Calculated properties

- Al2Lu [Fd-3m], Cl_Lu center: RPBE (remark: not checked against measurements) formation energy relative to the most stable Cl site in the extreme Al-rich limit, where a native defect has zero formation energy 0.00 eV, formation energy relative to the most stable Cl site in the extreme Lu-rich limit, where a native defect has zero formation energy 1.32 eV, formation energy relative to the most stable Cl site, at the midpoint of the chemical potential range 0.00 eV
- Al3Ta [I4/mmm], off-center Cl on Ta's site, D022 structure: RPBE (remark: not checked against measurements) formation energy relative to the most stable Cl site in the extreme Al-rich limit, where a native defect has zero formation energy 0.00 eV, formation energy relative to the most stable Cl site in the extreme Ta-rich limit, where a native defect has zero formation energy 0.20 eV, formation energy relative to the most stable Cl site, at the midpoint of the chemical potential range 0.00 eV
- Ni5Al3 [Cmmm], Cl on Al's site, the 2b Al site, with the a axis shorter than b: DFT (PBEsol) (remark: not checked against measurements) formation energy relative to the most stable Cl site in the extreme Ni-rich limit, where a native defect has zero formation energy 0.00 eV, formation energy relative to the most stable Cl site in the extreme Al-rich limit, where a native defect has zero formation energy 0.37 eV, formation energy relative to the most stable Cl site, at the midpoint of the chemical potential range 0.00 eV
- Pt2Al3 [P-3m1], off-center Cl on Al's site, the 1a Al site: RPBE (remark: not checked against measurements) formation energy relative to the most stable Cl site in the extreme Pt-rich limit, where a native defect has zero formation energy 0.31 eV, formation energy relative to the most stable Cl site in the extreme Al-rich limit, where a native defect has zero formation energy 3.66 eV, formation energy relative to the most stable Cl site, at the midpoint of the chemical potential range 1.71 eV
- Al5Mo [R-3c], interstitial Cl: DFT (PBEsol) (remark: not checked against measurements) formation energy relative to the most stable Cl site in the extreme Al-rich limit, where a native defect has zero formation energy 2.57 eV, formation energy relative to the most stable Cl site in the extreme Mo-rich limit, where a native defect has zero formation energy 2.09 eV, formation energy relative to the most stable Cl site, at the midpoint of the chemical potential range 1.83 eV
- tetragonal Al3Ti [I4/mmm, #139], chlorine substitutional on aluminum, Al site (2b) in the TiAl3-type structure: DFT (PBEsol) (remark: not checked against measurements) formation energy relative to the most stable Cl site in the extreme Al-rich limit, where a native defect has zero formation energy 0.41 eV, formation energy relative to the most stable Cl site in the extreme Ti-rich limit, where a native defect has zero formation energy 0.00 eV, formation energy relative to the most stable Cl site, at the midpoint of the chemical potential range 0.00 eV
- zirconium trialuminide (Al3Zr) [I4/mmm], substitutional Cl (Cl_Zr) in the off-centre configuration, D0_23 structure: r2SCAN meta-GGA (remark: not checked against measurements) formation energy relative to the most stable Cl site in the extreme Al-rich limit, where a native defect has zero formation energy 0.00 eV, formation energy relative to the most stable Cl site in the extreme Zr-rich limit, where a native defect has zero formation energy 1.61 eV, formation energy relative to the most stable Cl site, at the midpoint of the chemical potential range 0.00 eV
- TaSi2 [P6222], Cl on Si's site: r2SCAN meta-GGA (remark: not checked against measurements) formation energy relative to the most stable Cl site in the extreme Ta-rich limit, where a native defect has zero formation energy 0.00 eV, formation energy relative to the most stable Cl site in the extreme Si-rich limit, where a native defect has zero formation energy 1.31 eV, formation energy relative to the most stable Cl site, at the midpoint of the chemical potential range 0.00 eV
- PdAl [P213], Cl at the Al position: RPBE (remark: not checked against measurements) formation energy relative to the most stable Cl site in the extreme Pd-rich limit, where a native defect has zero formation energy 0.00 eV, formation energy relative to the most stable Cl site in the extreme Al-rich limit, where a native defect has zero formation energy 1.33 eV, formation energy relative to the most stable Cl site, at the midpoint of the chemical potential range 0.00 eV
- zirconium disilicide (ZrSi2) [Cmcm], Cl_Si center, Si site, Wyckoff 4c, nearest neighbor Si, dNN = 2.60 Å: DFT (PBEsol) (remark: not checked against measurements) formation energy relative to the most stable Cl site in the extreme Zr-rich limit, where a native defect has zero formation energy 0.00 eV, formation energy relative to the most stable Cl site in the extreme Si-rich limit, where a native defect has zero formation energy 0.21 eV, formation energy relative to the most stable Cl site, at the midpoint of the chemical potential range 0.00 eV
- yttrium monosilicide (YSi) [Cmcm], substitutional Cl (Cl_Y) in the off-centre configuration: RPBE (remark: not checked against measurements) formation energy relative to the most stable Cl site in the extreme Y-rich limit, where a native defect has zero formation energy 5.36 eV, formation energy relative to the most stable Cl site in the extreme Si-rich limit, where a native defect has zero formation energy 0.00 eV, formation energy relative to the most stable Cl site, at the midpoint of the chemical potential range 2.14 eV
- Al3Li [Pm-3m], Cl at the Al position: r2SCAN meta-GGA (remark: not checked against measurements; may not be converged with the cell's size) formation energy relative to the most stable Cl site in the extreme Al-rich limit, where a native defect has zero formation energy 0.00 eV, formation energy relative to the most stable Cl site in the extreme Li-rich limit, where a native defect has zero formation energy 0.00 eV, formation energy relative to the most stable Cl site, at the midpoint of the chemical potential range 0.00 eV
- pentatungsten trisilicide (W5Si3) [I4/mcm], substitutional Cl (Cl_W) in the off-centre configuration, W(16k): DFT (PBEsol) (remark: not checked against measurements) formation energy relative to the most stable Cl site in the extreme W-rich limit, where a native defect has zero formation energy 0.27 eV, formation energy relative to the most stable Cl site in the extreme Si-rich limit, where a native defect has zero formation energy 0.00 eV, formation energy relative to the most stable Cl site, at the midpoint of the chemical potential range 0.00 eV
- Os2Al3 [I4/mmm], Cl on Al's site, the 4e Al site: RPBE (remark: not checked against measurements) formation energy relative to the most stable Cl site in the extreme Os-rich limit, where a native defect has zero formation energy 0.00 eV, formation energy relative to the most stable Cl site in the extreme Al-rich limit, where a native defect has zero formation energy 1.07 eV, formation energy relative to the most stable Cl site, at the midpoint of the chemical potential range 0.00 eV
- CuAl [C2/m], off-center Cl on Al's site, the 4i Al site whose nearest neighbor is Cu at 2.50 Å, cell with β = 125°: RPBE (remark: not checked against measurements) formation energy relative to the most stable Cl site in the extreme Cu-rich limit, where a native defect has zero formation energy 0.07 eV, formation energy relative to the most stable Cl site in the extreme Al-rich limit, where a native defect has zero formation energy 0.73 eV, formation energy relative to the most stable Cl site, at the midpoint of the chemical potential range 0.33 eV
- hafnium monosilicide (HfSi) [Pnma], Cl_i center: r2SCAN meta-GGA (remark: not checked against measurements) formation energy relative to the most stable Cl site in the extreme Hf-rich limit, where a native defect has zero formation energy 5.31 eV, formation energy relative to the most stable Cl site in the extreme Si-rich limit, where a native defect has zero formation energy 3.09 eV, formation energy relative to the most stable Cl site, at the midpoint of the chemical potential range 3.35 eV